Computed values

Mg2Mn4Se4TeS (Cm)
functional: PET-OMat-S (machine-learned potential)
formation energy: -0.64 eV/atom

HfTiV2Si4 (Pmmm)
functional: rMS-RPBEl
density of states within about 0.2 eV of the Fermi level: 0.627 states/eV per atom

ZnSc4As4S (R3m)
functional: hybrid DFT (HSE06)
density: 3.570 g/cm³
mean distance to the nearest neighbour: 2.545 Å
lattice constant a: 4.213 Å
lattice constant c: 52.37 Å
mean distance from the Sc site to its 4 nearest neighbours: 2.613 Å

Ir3Pd5 (P4/mmm)
functional: PET-MAD-S 1.6 (machine-learned potential)
volume: 14.5 Å³/atom

UCdO4 (Cmmm), +1.6% uniaxial strain along [001]
functional: BEEF-vdW
energy relative to the unstrained cell: 2.559 meV/atom
uniaxial stress, positive in tension: 3.425 GPa

NbVO5 (P4/nmm), on the lattice of NbPO5
functional: hybrid DFT (HSE06)
calculated band gap: 3.13 eV

Sc2AgLi (Cmcm), on the lattice of Sc2AgZn
functional: OFR2
calculated band gap: 0.00 eV

SnGe2 (P6_222)
functional: hybrid DFT (HSE06)
calculated band gap: 0.00 eV